{"compound": "Pt5ScSi", "space_group": "P4/mmm", "method": "SOGGA", "average DOS within approximately ±0.2 eV of the Fermi level [states/eV per atom]": 0.375}
{"compound": "Au2Cu2SnSb", "space_group": "R3m", "method": "HSE06", "theoretical E_gap [eV]": 0.00}
{"compound": "TaLaBa2O6", "space_group": "R-3", "system": "(0001) biaxial strain, ε = -1%", "method": "HSE06", "theoretical direct band gap [eV]": 4.976}
{"compound": "SrZn4Si3", "space_group": "P4/mmm", "method": "HSE06", "average DOS within approximately ±0.2 eV of the Fermi level [states/eV per atom]": 0.162}